formula; system; theory; remark; soft phonon frequency for polarization along a [cm^-1]; soft-mode frequency ω_s in the b direction [cm^-1]; ω_soft (E ∥ c) [cm^-1]; Δε_soft/ε_ion along a; fraction of the b-axis ionic permittivity due to the soft mode; relative weight of the soft mode in the phonon part of the permittivity (E ∥ c)
vanadium- and nitrogen-doped TiO2 anatase (1 V in place of titanium and 1 N in place of oxygen in 8 formula units); lowest-energy ordering found, mechanically free, monoclinic Cm, ideal anatase axes chosen so that a ≤ b; LDA; the same calculation in r2SCAN+rVV10 missed its lab check; 256; 195; 301; 0.69; 0.15; 0.30
r-TiO2 (rutile phase); pseudomorphic (100) film on WO2, C2 symmetry, referred to the ideal rutile axes; PBEsol; "the same calculation in r2SCAN+rVV10 missed its lab check; r2SCAN+rVV10 missed a lab check of how strain shifts anatase's soft mode; undoped rutile TiO2 comes out much too soft"; 135; 131; 181; 0.17; 0.27; 0.92
SrHfO3 with the perovskite structure; epitaxial (111) film, +2% in-plane biaxial strain, P21/c symmetry, axes a_pc ≤ b_pc ≤ c_pc; PBEsol; "the same calculation in r2SCAN+rVV10 missed its lab check; r2SCAN+rVV10 missed a lab check of how strain shifts anatase's soft mode"; 120; 120; 111; 0.11; 0.11; 0.27
(001)-oriented TiO2/SiO2 superlattice in the rutile structure; 1 and 3 cation planes in turn, stress-free, space group Cmmm, the ideal rutile cell's axes a ≤ b; r²SCAN+rVV10; "this method missed its lab check; undoped rutile TiO2 comes out much too soft"; 156; 156; 304; 0.40; 0.40; 0.12
(Ba, F) co-doped rutile TiO2 with 1 Ba replacing Ti and 2 F replacing O in 8 formula units; minimum-energy arrangement among those tried, cell and ions relaxed to zero stress, Imm2, a ≤ b along the undistorted rutile axes; r²SCAN+rVV10; "this method missed its lab check; the rutile cell is partly reconstructed; undoped rutile TiO2 comes out much too soft"; 214; 214; 232; 0.33; 0.33; 0.37
rutile TiO2; (001) film strained 25% of the way to the lattice of RhO2, space group P42/mnm, the ideal rutile cell's axes a ≤ b; r²SCAN+rVV10; "this method missed its lab check; r2SCAN+rVV10 missed a lab check of how strain shifts anatase's soft mode; undoped rutile TiO2 comes out much too soft"; 125; 125; 118; 0.98; 0.98; 1
Sr3Ti2O7 in the Ruddlesden-Popper structure with lanthanum and sodium dopants on strontium sites (1 La and 1 Na in 2 formula units); lowest arrangement found, stress-free, space group P1, the ideal Ruddlesden-Popper cell's axes a ≤ b; PBEsol; "the same calculation in r2SCAN+rVV10 missed its lab check; the cell is polar, so this may be a frozen ferroelectric's response"; 59; 107; 176; 0.12; 0.23; 0.12
perovskite SrTiO3 with 4 Sr replaced by Ba in a supercell of 8 formula units; one quasi-random cell, (111) film at +2% biaxial strain, space group Cc, pseudocubic axes a ≤ b ≤ c; PBEsol; "the same calculation in r2SCAN+rVV10 missed its lab check; for one orientation of the dopants; the cell is polar, so this may be a frozen ferroelectric's response; r2SCAN+rVV10 missed a lab check of how strain shifts anatase's soft mode; omits the quantum motion that keeps real SrTiO3 non-polar"; 140; 127; 127; 0.20; 0.23; 0.23
anatase TiO2 with 2 Al for Ti and 1 O vacancy in 12 formula units; lowest arrangement found, stress-free, space group C2/m, the ideal anatase cell's axes a ≤ b; LDA; the same calculation in r2SCAN+rVV10 missed its lab check; 172; 128; 383; 0.13; 0.19; 0.47
SrTiO3-based perovskite alloy with 4 La on the Sr sublattice and 4 Al on the Ti sublattice per 8 formula units; Cc (No. 9), one stress-free SQS cell, pseudocubic setting with a ≤ b ≤ c; PBEsol; "the same calculation in r2SCAN+rVV10 missed its lab check; omits the quantum motion that keeps real SrTiO3 non-polar"; 166; 143; 143; 0.35; 0.29; 0.29
(110)-oriented TiO2/GeO2 superlattice in the rutile structure; 1 and 3 cation planes in turn, stress-free, space group Pmm2, the ideal rutile cell's axes a ≤ b; LDA; "the same calculation in r2SCAN+rVV10 missed its lab check; functionals disagree on whether it's polar; the cell is polar, so this may be a frozen ferroelectric's response; undoped rutile TiO2 comes out much too soft"; 273; 273; 48; 0.25; 0.25; 0.86
CaTiO3 perovskite with 2 Al on Ti sites and 1 oxygen vacancy per 8 f.u.; minimum-energy configuration among those sampled, fully optimized, P1 symmetry, a ≤ b ≤ c in pseudocubic notation; LDA; "the same calculation in r2SCAN+rVV10 missed its lab check; the cell is polar, so this may be a frozen ferroelectric's response"; 131; 202; 57; 0.12; 0.12; 0.27